When the gas-phase abstraction by NH₂ from Al(N(CH₃)₂)3, giving Al(CH₃NCH₂)(N(CH₃)₂)2 + NH₃ is calculated with ωB97X-D3(BJ), the charge on Al in the first product from Hirshfeld population analysis is 0.59 e, the r_N–H (new bond in product 2) is 1.01 angstrom, the MBO of the newly formed N–H bond in product 2 is 1.00 and the Hirshfeld charge at the N center of the second product is -0.33 e.